{"formula": "CuFeSe2", "sg": "P3m1", "case": "(11-20) surface, 3.9 Å film", "xc": "MACE-MPA-0 (machine-learned potential)", "specific surface energy [J m-2]": 0.30}
{"formula": "InSe", "sg": "Pnnm", "case": "(001) slab, 6.2 Å film", "xc": "PBEsol+D3(BJ)", "remark": "doubtful: it includes the strain energy of another functional's geometry", "specific surface energy [J m-2]": 0.82}
{"formula": "CdTiCl6", "case": "sheet", "xc": "HSE03", "calculated band gap Eg [eV]": 3.16}
{"formula": "Al2AsPO8", "sg": "I-4", "xc": "PBE+D3", "formation energy [eV/atom]": -2.19}
{"formula": "GeSiCSn", "sg": "P63mc", "case": "Al substituting for Ge, 1 in 8", "xc": "r²SCAN", "average DOS within approximately ±0.4 eV of the Fermi level [states/eV per atom]": 0.089}
{"formula": "CsAgF3", "sg": "I4/mcm", "case": "(100) surface, 9.5 Å film", "xc": "GGA-PBEsol", "specific surface energy [J m-2]": 0.28}
{"formula": "Sn2S3Te", "sg": "P3m1", "case": "neutral Te-on-Sn antisite (next to 3 S and 3 Te), 24-atom cell, from the pure elements", "xc": "DFT-LDA", "ΔEf [eV]": 1.00}
{"formula": "A-type Lu2O3", "sg": "P-3m1", "xc": "HSEsol", "calculated band gap Eg [eV]": 5.50, "measured": "Lu2O3 (Ia-3): band gap 5.5 eV"}
{"formula": "Cd3Zn2O5", "sg": "R-3m", "case": "neutral vacancy on the O sublattice (site 2 of 3), 30-atom cell", "xc": "GGA-PBEsol", "average DOS within approximately ±0.4 eV of the Fermi level [states/eV per atom]": 0.053}
{"formula": "Co3ZnF8", "sg": "P2/m", "xc": "PBE+U", "largest atomic spin magnetic moment [Bohr magnetons]": 2.828}
{"formula": "CoAsP", "sg": "P21", "xc": "GGA-PBEsol", "remark": "doubtful: it includes the strain energy of another functional's geometry", "formation energy [eV/atom]": -0.47}
{"formula": "CoPd", "sg": "R-3m", "case": "(11-20) slab, 8.0 Å film", "xc": "MACE-MPA-0 (machine-learned potential)", "specific surface energy [J m-2]": 1.65}
{"formula": "HfZrSe3Te", "sg": "P3m1", "case": "substitutional Bi impurity at the Te site, 1 in 4", "xc": "PET-MAD-S 1.6 (machine-learned potential)", "remark": "doubtful: it includes the strain energy of another functional's geometry", "energy of substitution [eV]": 1.79}
{"formula": "VOBr", "sg": "Pmmn", "case": "atomically thin sheet, 1 layer", "xc": "DFT-LDA", "total magnetic moment per atom [μB per atom]": 0.67}
{"formula": "Ta", "case": "(111) film, about 13 Å thick", "xc": "DFT-LDA", "vacuum work function [eV]": 4.28}
{"formula": "orthorhombic LaTaO4", "case": "(010) slab, 22.5 Å film", "xc": "GGA-PBE", "mean nearest-neighbour (NN) spacing [angstrom]": 2.037, "slab thickness between the outermost nuclei [angstrom]": 20.72, "shortest interatomic contact [angstrom]": 1.881}